DFT results

## SiO₂ (amorphous, free surface OH: 1.4 nm⁻²), etch step (*O)2SiF2 + H2O(g) → (*O)SiF2(OH) + *OH (H2O breaking the Si-O back bond; once the site has reacted with 1 HF), Si site with initial bond lengths Si-F 1.58, 1.58 Å and Si-O 1.59, 1.60 Å, breaking the 1.60 Å bond, 1.45 nm² cell
r2SCAN+rVV10 results
remark: one patch of a glass that a learned potential made; one site of one small amorphous model; the surface is metastable, as it has a lower form
Si-O distance at the transition state (a bond that the reaction forms): 1.80 Å
O-H distance at the transition state (a bond that the reaction forms): 1.12 Å
O-H distance at the transition state (a bond that the reaction breaks): 1.33 Å
Si-O distance at the transition state (a bond that the reaction breaks): 1.78 Å
lower bound on the transition state's imaginary frequency: 895 cm-1